When neutral antisite Y on the Sc sublattice (Y_Sc) (site 1 of 3) in AlSc₃YN₅ [Cm, no. 8] (30-atom cell, from the pure elements) is calculated with PET-OMat-S (machine-learned potential), the defect formation energy is 0.91 eV.
When Mn₂LaGe [R-3m, no. 166] is calculated with r2SCAN, the density of states within about 0.4 eV of the Fermi level is 0.747 states/eV per atom.
When the (101) surface plane of β-Zn₂BaAs₂ [I4/mmm, no. 139] (3.9 Å film) is calculated with PBEsol, the surface energy is 0.63 J/m².
We ran LDA (VWN) on an isolated sheet of BiSbS₃ [P2₁/m, no. 11] (2 layers) and found that its mean electron mass is 0.15 electron masses.
We ran PBEsol on the (0001) surface of LiHg3 [P63/mmc] (9.6 Å film) (remark: doubtful) and found that its density of states within about 0.2 eV of the Fermi level is 0.464 states/eV per atom.
When a P atom occupying a S lattice site (P_S) (next to 3 Hg and 1 Zn) in Zn₅HgS₃Se₃ [P3m1, no. 156] (1 in 9) is calculated with PBE, the lattice constant a is 4.006 Å, the lattice constant c is 19.80 Å, the mean distance from the doped site to its 4 nearest neighbours is 2.421 Å and the change in volume per atom is -0.121 %.
We ran revPBE on the (110) surface plane of YCaAsS [P4/mmm, no. 123] (11.4 Å film) and found that its electron affinity is 3.52 eV.
We ran SevenNet-l3i5 (machine-learned potential) on ordered NbAs₀.₂₅P₀.₇₅ [C2, no. 5] and found that its volume is 16.6 Å³ per atom.
We ran r2SCAN on the (001) surface plane of moganite (SiO₂) [C2/c, no. 15] (3.4 Å film) and found that its electron affinity is 3.13 eV. In experiments on SiO2 (phase not stated), the electron affinity is 0.9 eV.
We ran B3LYP on a Pb atom occupying a Sc lattice site (Pb_Sc) (9-fold site) in ScSbSeTe₂ [Cm, no. 8] (1 in 6) (remark: doubtful) and found that its net spin moment of the cell is 1 μB.
We ran LDA on an isolated sheet of BN [P-6m2, no. 187] (3 layers) and found that its electron affinity is 1.76 eV. In experiments on BN (cubic, F-43m), the electron affinity is -0.3 eV.
We ran HSE06@PBE on a sheet of Bi2Br2ClI3 (remark: doubtful) and found that its electron affinity is 3.85 eV.
We ran WC on a Cu atom occupying a Ru lattice site (Cu_Ru) (site 1 of 3) in Ir₅Ru₃ [Amm2, no. 38] (16.7% Cu) and found that its density of states within about 0.4 eV of the Fermi level is 0.974 states/eV per atom.
We ran PET-MAD-S 1.6 (machine-learned potential) on the (010) surface plane of ordered Ga₀.₅Al₁.₅S₃ [Cm, no. 8] (7.2 Å film) and found that its surface energy is 0.56 J/m².
We ran PBEsol on the (11-20) surface of CdSnAs2 [R-3m] (6.0 Å film) and found that its work function is 4.52 eV.
When ordered Ge₀.₂Si₀.₈ [C2/m, no. 12] is calculated with PBEsol (remark: doubtful: it includes the strain energy of another functional's geometry), the energy of formation is 0.01 eV per atom.
When the (010) surface plane of Ni₂Pd₃PtSi₃ [Amm2, no. 38] (5.3 Å film) is calculated with LDA (remark: doubtful: it includes the strain energy of another functional's geometry), the surface energy is 2.47 J/m².
We ran PBE on Mg₃CaTe₈ [R-3, no. 148] and found that its hole mass (harmonic mean over directions) is 0.517 m_e.
When the (100) surface plane of Al₂Ga₃As₃Sb₂ [I-4m2, no. 119] (6.3 Å film) is calculated with SevenNet-0 (machine-learned potential), the surface energy is 0.47 J/m².
We ran PBE+U on Ti₂CdMgO₆ [R3, no. 146] and found that its volume is 11.3 Å³ per atom.
We ran PBE on a S atom occupying a N lattice site (S_N) (site 2 of 2) in NbTa₅N₃ [Cm, no. 8] (1 in 9) and found that its lattice constant a is 5.370 Å, its lattice constant b is 9.353 Å, its lattice constant c is 5.005 Å, its mean distance from the doped site to its 6 nearest neighbours is 2.323 Å and its change in volume per atom is 3.488 %.
We ran LDA on the (001) surface plane of B1 CdSe (17.2 Å film) (remark: doubtful) and found that its density of states within about 0.2 eV of the Fermi level is 0.242 states/eV per atom.
We ran MACE-MPA-0 (machine-learned potential) on Al₈Pb₃In [P-3m1, no. 164] and found that its energy of formation is 0.24 eV per atom.
We ran PBE+D3(BJ) on an isolated sheet of VReS₃Te [Pmn2₁, no. 31] (1 layer) (remark: doubtful) and found that its ionization potential is 4.64 eV.